{"formula": "wurtzite ZnO", "sg": "P63mc", "case": "Cu on Zn's site next to Na on Zn's site, charge -1, Cs symmetry", "xc": "RPBE at r2SCAN's lattice", "average distance between the defect Na atom and 4 neighboring O atoms [angstrom]": 2.173}